compound  space group  system  functional  calculated band gap [eV]  experiment
InS (indium(II) sulfide)  Pnnm, no. 58  shear strain of +3% between the [010] and [001] directions  HSE06 hybrid DFT  2.21  unstrained InS (β, orthorhombic, Pnnm): band gap 2.07 eV (indirect)